{"compound": "transition state for H penetration into the Rh(110) surface", "system": "H coverage 1.6 atoms/nm², between the most stable subsurface sites at depths of up to 2.15 Å and 2.15–4.3 Å", "method": "rev-vdW-DF2", "largest host-lattice atomic displacement u_max [Å]": 0.14, "host-lattice strain energy [eV]": 0.30}
{"compound": "polar orthorhombic (Pca21) ZrO2 with Ce on 6.25% of the cation sites", "system": "(001) film at -3% biaxial strain, one quasi-random Zr30Ce2O64 cell, uniform polarization reversal through the tetragonal structure", "method": "HSE06 on r²SCAN+rVV10 geometries", "remark": "not checked against measurements", "transition-state energy for polarization switching, relative to the initial polar state [meV per formula unit]": 31.6}